{"compound": "Pd₄La₂Ge₃As", "space_group": "#99", "system": "V_La (q = 0) center (next to 4 As, 4 Ge and 8 Pd), pure-element reservoirs, 30-atom supercell", "method": "hybrid DFT (HSE06)", "remark": "doubtful: it includes the strain energy of another functional's geometry", "energy of formation [eV]": 5.0}
{"compound": "V13Pd3", "space_group": "Amm2", "system": "neutral V vacancy (site 4 of 7), 32-atom cell, V-rich", "method": "optB88-vdW", "remark": "doubtful: it includes the strain energy of another functional's geometry", "energy of formation [eV]": 2.4}